Simulation summary

We ran HISS+SOC on Ti4GaGe (No. 123) and found that its density of electronic states g(E) within roughly 0.2 eV on either side of the Fermi level is 0.253 states/eV per atom.